First-principles data

compound & symmetry & method & volume [Å³/atom] \\
\hline
NbWMo$_2$ & Cmmm, No. 65 & GGA-PBEsol & 15.9 \\